Calculated properties

Within DFT (r2SCAN), the Ni_Mo substitutional defect at the (112) symmetric [1-10]-tilt grain boundary in C11b MoSi<sub>2</sub> (one solute per 0.82 nm² of GB, occupying the Mo site that is most compressed) (remark: not checked against measurements) is found to have a ΔE<sub>seg</sub> from a substitutional site in bulk MoSi<sub>2</sub> (negative = attractive) of -0.74 eV.